With r²SCAN+rVV10, we obtain for an Al atom (bonded to 2 C and Cl, and to O of the surface) of intact adsorbed AlMe2Cl on bare MgO(100) (coverage 0.71 per nm²) an Al-C bond distance of 1.97 angstrom, an Al-Cl bond distance of 2.22 angstrom, a r(Al_ads–O_surf) of 1.83 angstrom and a height along the surface normal, measured from the adsorbate-free slab's topmost heavy atom of 2.2 angstrom.

Calculations on an Al atom (in C2H6Al; bonded to 2 C, and to 2 N of the surface) of the adsorbed product of the step N-H* + AlMe3 → N-AlMe2* + CH4 on AlN(10-10), with one NH2 on each top Al and one H on each top N (coverage 1.08 per nm²) with r²SCAN+rVV10 (remark: the product may have lower forms) yield an Al-C bond distance of 2.00 angstrom, a shortest Al–N bond length to the surface of 1.94 angstrom, a distance from Al to the farthest surface N atom bonded to it of 1.95 angstrom and a height along the surface normal, measured from the adsorbate-free slab's topmost heavy atom of 0.2 angstrom.